{"formula": "bare monoclinic-phase HfO₂ (1̄11) substrate", "case": "surface Hf atom (bonded to 6 O, and to Cl of the adsorbate; 1.3 Å below the adsorbate-free surface's top heavy atom; one of 2 alike) beside reacted SiH3Cl (split into SiH3 (on O) and Cl (on Hf)), coverage 0.76 per nm²", "xc": "PBEsol ΔSCF on r2SCAN+rVV10 geometries", "remark": "its lab check passed, but had no case like this; its calibration, in a metal, may not carry over; other products may be lower; less sure for a transition metal in a compound", "Hf 4f7/2 binding energy (referenced to the vacuum level of the adsorbate-free surface, calibrated to one measured line) [eV]": 21.38}